SrHgSbH (P3m1), element: Sr | PBEsol, harmonic | Sr RMS thermal displacement per Cartesian direction at 298 K from PBEsol: 0.138 Å
tetragonal SrIn<sub>2</sub>Ga<sub>2</sub> (I4/mmm, No. 139), element: Sr | PBEsol, harmonic | Sr RMS thermal displacement per Cartesian direction at 298 K from PBEsol: 0.125 Å